Calculations on Ga8P5N3 (I-4m2, no. 119) with PET-MAD-S 1.6+D3(BJ) (machine-learned potential) yield an isotropic aggregate V_P of 6.380 km/s, a speed of sound (shear waves, polycrystal) of 3.624 km/s and an elastic-constant Debye temperature T_D of 471.9 K.
With PBEsol, we obtain for a Nb atom occupying a Ta lattice site in TaMoS2Se2 (P-6m2, no. 187) (1 of 4 replaced) (remark: doubtful: the cells may differ in a second way, such as a distortion that only some of them made, so their differences needn't come from the stated change) a N(E) within ~0.4 eV of E_F of 0.446 states/eV per atom.
Calculations on a neutral H interstitial in TaMoN2 (P3m1, no. 156) (32-atom cell, μ_i = μ_i(pure element)) with vdW-DF-C09 (remark: doubtful: it includes the strain energy of another functional's geometry) yield a defect formation enthalpy ΔH_f of 1.34 eV.
With PBE, we obtain for a Sb atom occupying a Co lattice site in delafossite PdCoO2 (1 of 7 replaced) a N(E) within ~0.4 eV of E_F of 0.412 states/eV per atom.
Calculations on a hexagonal Li3P(10-10) slab (P63/mmc, no. 194) (14.6 Å thick layer) with PBEsol yield a mean NN distance of 2.382 Å, a film thickness measured between the outermost atomic centers of 13.19 Å and a shortest nearest-neighbor distance of 2.240 Å.
Calculations on a Ba atom occupying a K lattice site (site 2 of 2) in K2MoO4 (P-1, no. 2) (1 of 8 replaced) with vdW-DF-C09 yield a computed widest DOS gap near the Fermi level E_F of 3.548 eV and a computed electronic gap between occupied and empty levels of 0.020 eV.
Calculations on a PtPdSi2(100) slab (Pmn21, no. 31) (7.1 Å thick layer) with PBEsol yield a mean NN distance of 2.377 Å, a film thickness measured between the outermost atomic centers of 5.296 Å and a shortest nearest-neighbor distance of 2.343 Å.
With LDA, we obtain for SC16 GaAs a lattice parameter a of 6.891 Å.
With LDA, we obtain for a Pb atom occupying a Ga lattice site in GaS (R-3m, no. 166) (1 of 14 replaced) a net spin magnetisation per cell of 0.998 Bohr magnetons and a maximum atom-resolved spin moment of 0.281 Bohr magnetons.
Calculations on a neutral Cd vacancy in a sheet of Cd2HgCl6 (27-atom host supercell) with HSE06@PBE yield an ionisation energy of 8.78 eV.
With PBEsol, we obtain for a neutral As-on-Sb antisite (next to 4 Al) in GaAl6As5Sb2 (Cm, no. 8) (42-atom host supercell) a mean outward NN displacement Δr around the defect of -0.143 Å and a max. displacement of host atoms of 0.144 Å.
Calculations on a Sr3Fe2O5(010) slab (Immm, no. 71) (5.7 Å thick layer) with HSE06 yield a total magnetic moment per atom of 0.73 Bohr magnetons per atom.